Calculated properties

Compound  Space group  Case  Functional  Remark  Principal ¹⁷⁷Hf hyperfine value (smallest in size) [MHz]  Principal ¹⁷⁷Hf hyperfine value (middle in size) [MHz]  Principal ¹⁷⁷Hf hyperfine value (largest in size) [MHz]
hafnia  Pca21, no. 29  complex of Sr on the Hf site and Sr on the Hf site (Sr(Hf)–Sr(Hf)), charge -1, spin 1/2, about C1 symmetry, nucleus: Hf with 7 O at 2.02 to 2.29 Å, 3.99 Å from the atom with the most spin  hybrid DFT (HSE06)  the electron may be partly the host's own; the isotropic part lacks core polarization  21.0  21.4  39.0